DFT results

Task: estimate the r2SCAN, harmonic result for Mg4HgO5 (space group R-3m, #166).
Answer: lowest optical phonon at Γ (negative if imaginary) by r2SCAN 82 cm⁻¹, highest phonon at Γ without the LO shift by r2SCAN 752 cm⁻¹, lowest phonon among the waves that double the cell (negative if imaginary) by r2SCAN 8 cm⁻¹, most imaginary phonon (negative, or 0 if there is none) by r2SCAN 0 cm⁻¹, top of the phonon spectrum by r2SCAN 767 cm⁻¹ and mean phonon frequency by r2SCAN 365 cm⁻¹

Q: What does r2SCAN+rVV10, harmonic give for ZnBeGe2N4 (space group Pmn21, #31) (element: Ge)?
A: The lowest optical phonon at Γ (negative if imaginary) by r2SCAN is 148 cm⁻¹, the highest phonon at Γ without the LO shift by r2SCAN is 818 cm⁻¹, the lowest phonon among the waves that double the cell (negative if imaginary) by r2SCAN is 104 cm⁻¹, the most imaginary phonon (negative, or 0 if there is none) by r2SCAN is 0 cm⁻¹, the top of the phonon spectrum by r2SCAN is 867 cm⁻¹ and the mean phonon frequency by r2SCAN is 482 cm⁻¹.